Simulation summary

crystal	system	method	remark	infrared intensity (per cell, field normal to the surface) [km/mol]
low-cristobalite SiO$_2$(101) (single-silanol coverage: 4.9 nm⁻²)	band of the O-Si stretch of SiH3 bonded to O (mixed with the Si-O stretch of O bonded to Hf and Si; symmetric Hf-O stretch of O bonded to Hf and Si; one mode per cell) at the reacting site after the step Hf-O-H* + SiH3(NiPr2) → Hf-O-SiH3* + HNiPr2 (earlier: HfCl4 binds at O-H and loses Cl as HCl, then H2O replaces the grafted group's Cl with OH, releasing HCl (three times)), 1.6 nm² cell	GGA-PBEsol	not checked against measurements; the product may have lower forms	0.5
otherwise H-passivated (111) surface of Si	band of the Si-Si stretch of SiH bonded to two Cl and Si (mixed with the motion of the slab's own bonds; symmetric Si-Cl stretch of Cl bonded to Si; one mode per cell) at the reacting site after the step SiH2Cl2(g) → SiHCl2* + H* (at two neighbouring top atoms (bare Si and bare Si)), 1.2 nm² cell	GGA-PBEsol	not checked against measurements; the product may have lower forms; less sure, as it couples to atoms that were held	2.0